{"formula": "Al5Ag3Ba2", "sg": "Ibam", "xc": "DFT-r2SCAN", "interband contribution to ε2 at 3 eV": 11, "interband contribution to ε2 at 5 eV": 4.6}
{"formula": "Au3Nb13", "sg": "Pmmm", "xc": "DFT-r2SCAN", "interband contribution to ε2 at 0.5 eV": 141, "interband contribution to ε2 at 0.75 eV": 90, "interband contribution to ε2 at 1 eV": 73, "interband contribution to ε2 at 1.25 eV": 53, "interband contribution to ε2 at 1.5 eV": 42, "interband contribution to ε2 at 2 eV": 31}
{"formula": "Y3LiS4", "sg": "Pm-3m", "xc": "DFT-r2SCAN", "interband contribution to ε2 at 0.5 eV": 0.22, "interband contribution to ε2 at 0.75 eV": 0.14, "interband contribution to ε2 at 1 eV": 0.15, "interband contribution to ε2 at 1.25 eV": 0.28, "interband contribution to ε2 at 1.5 eV": 2.3, "interband contribution to ε2 at 2 eV": 1.4}
{"formula": "Ir3NbTa2", "sg": "Imma", "xc": "DFT-r2SCAN", "interband contribution to ε2 at 0.5 eV": 81, "interband contribution to ε2 at 0.75 eV": 56, "interband contribution to ε2 at 1 eV": 39, "interband contribution to ε2 at 1.25 eV": 33, "interband contribution to ε2 at 1.5 eV": 30, "interband contribution to ε2 at 2 eV": 22}
{"formula": "Ni3InTe2", "sg": "I4/mmm", "xc": "DFT-r2SCAN", "interband contribution to ε2 at 3 eV": 10, "interband contribution to ε2 at 5 eV": 6.3}
{"formula": "ScLaSi4", "sg": "Pbam", "xc": "DFT-r2SCAN", "interband contribution to ε2 at 3 eV": 13, "interband contribution to ε2 at 5 eV": 8.5}
{"formula": "PtBa2", "sg": "Fm-3m", "xc": "DFT-r2SCAN", "interband contribution to ε2 at 0.5 eV": 5.8, "interband contribution to ε2 at 0.75 eV": 30, "interband contribution to ε2 at 1 eV": 40, "interband contribution to ε2 at 1.25 eV": 24, "interband contribution to ε2 at 1.5 eV": 8.8, "interband contribution to ε2 at 2 eV": 3.2}
{"formula": "Ba2MgIn3Al4", "sg": "P-4m2", "xc": "DFT-r2SCAN", "interband contribution to ε2 at 0.5 eV": 50, "interband contribution to ε2 at 0.75 eV": 30, "interband contribution to ε2 at 1 eV": 25, "interband contribution to ε2 at 1.25 eV": 20, "interband contribution to ε2 at 1.5 eV": 21, "interband contribution to ε2 at 2 eV": 30}
{"formula": "RhPdNiS4", "sg": "Imma", "xc": "DFT-r2SCAN", "interband contribution to ε2 at 0.5 eV": 46, "interband contribution to ε2 at 0.75 eV": 30, "interband contribution to ε2 at 1 eV": 24, "interband contribution to ε2 at 1.25 eV": 21, "interband contribution to ε2 at 1.5 eV": 17, "interband contribution to ε2 at 2 eV": 15}
{"formula": "PtRh2V", "sg": "P4/mmm", "xc": "DFT-r2SCAN", "interband contribution to ε2 at 0.5 eV": 80, "interband contribution to ε2 at 0.75 eV": 69, "interband contribution to ε2 at 1 eV": 69, "interband contribution to ε2 at 1.25 eV": 59, "interband contribution to ε2 at 1.5 eV": 61, "interband contribution to ε2 at 2 eV": 46}
{"formula": "rock-salt SnSe", "sg": "Fm-3m", "xc": "r2SCAN+rVV10", "interband contribution to ε2 at 0.5 eV": 21, "interband contribution to ε2 at 0.75 eV": 18, "interband contribution to ε2 at 1 eV": 21, "interband contribution to ε2 at 1.25 eV": 25, "interband contribution to ε2 at 1.5 eV": 30, "interband contribution to ε2 at 2 eV": 41}
{"formula": "Al3ZnAg4", "sg": "I4/mmm", "xc": "DFT-r2SCAN", "interband contribution to ε2 at 0.5 eV": 20, "interband contribution to ε2 at 0.75 eV": 44, "interband contribution to ε2 at 1 eV": 55, "interband contribution to ε2 at 1.25 eV": 41, "interband contribution to ε2 at 1.5 eV": 30, "interband contribution to ε2 at 2 eV": 15}
{"formula": "Pd9AlSn2", "sg": "P4/mmm", "xc": "DFT-r2SCAN", "interband contribution to ε2 at 3 eV": 12, "interband contribution to ε2 at 5 eV": 5.2}
{"formula": "Rh6MgSi4", "sg": "P-6m2", "xc": "DFT-r2SCAN", "interband contribution to ε2 at 0.5 eV": 35, "interband contribution to ε2 at 0.75 eV": 28, "interband contribution to ε2 at 1 eV": 25, "interband contribution to ε2 at 1.25 eV": 25, "interband contribution to ε2 at 1.5 eV": 24, "interband contribution to ε2 at 2 eV": 19}
{"formula": "IrYLa", "sg": "C2/m", "xc": "DFT-r2SCAN", "interband contribution to ε2 at 3 eV": 14, "interband contribution to ε2 at 5 eV": 8.5}
{"formula": "6H perovskite Os2Ba3NaO9", "xc": "DFT-r2SCAN", "interband contribution to ε2 at 0.5 eV": 1.0, "interband contribution to ε2 at 0.75 eV": 0.20, "interband contribution to ε2 at 1 eV": 0.54, "interband contribution to ε2 at 1.25 eV": 1.6, "interband contribution to ε2 at 1.5 eV": 4.5, "interband contribution to ε2 at 2 eV": 2.4}
{"formula": "L12 Ni3Fe", "sg": "Pm-3m", "xc": "DFT-r2SCAN", "interband contribution to ε2 at 3 eV": 16, "interband contribution to ε2 at 5 eV": 4.6}
{"formula": "Zn2AgPd", "sg": "P2/m", "xc": "DFT-r2SCAN", "interband contribution to ε2 at 0.5 eV": 92, "interband contribution to ε2 at 0.75 eV": 31, "interband contribution to ε2 at 1 eV": 17, "interband contribution to ε2 at 1.25 eV": 8.6, "interband contribution to ε2 at 1.5 eV": 5.8, "interband contribution to ε2 at 2 eV": 3.8}
{"formula": "Y2AlB2", "sg": "Cmmm", "xc": "DFT-r2SCAN", "interband contribution to ε2 at 3 eV": 17, "interband contribution to ε2 at 5 eV": 6.4}
{"formula": "Ga2Pt3La2", "sg": "Cmcm", "xc": "DFT-r2SCAN", "interband contribution to ε2 at 3 eV": 18, "interband contribution to ε2 at 5 eV": 7.6}
{"formula": "PtGe", "sg": "C2/m", "xc": "DFT-r2SCAN", "interband contribution to ε2 at 3 eV": 14, "interband contribution to ε2 at 5 eV": 10}
{"formula": "TiSb2", "sg": "C2/m", "xc": "DFT-r2SCAN", "interband contribution to ε2 at 3 eV": 22, "interband contribution to ε2 at 5 eV": 10}
{"formula": "ZrMo4", "sg": "I4/m", "xc": "DFT-r2SCAN", "interband contribution to ε2 at 0.5 eV": 95, "interband contribution to ε2 at 0.75 eV": 54, "interband contribution to ε2 at 1 eV": 42, "interband contribution to ε2 at 1.25 eV": 38, "interband contribution to ε2 at 1.5 eV": 36, "interband contribution to ε2 at 2 eV": 27}
{"formula": "Tm3Mg2Al2", "sg": "Cmmm", "xc": "DFT-r2SCAN", "interband contribution to ε2 at 0.5 eV": 59, "interband contribution to ε2 at 0.75 eV": 37, "interband contribution to ε2 at 1 eV": 35, "interband contribution to ε2 at 1.25 eV": 31, "interband contribution to ε2 at 1.5 eV": 24, "interband contribution to ε2 at 2 eV": 17}